Computed values

InB5N6 (#156) / r2SCAN+D3(BJ)-ATM+SOC / theoretical band gap 0.00 eV
Ag3LiZn2S4 (silver lithium zinc sulfide) (#44), at 5 GPa / PBEsol / theoretical band gap 0.17 eV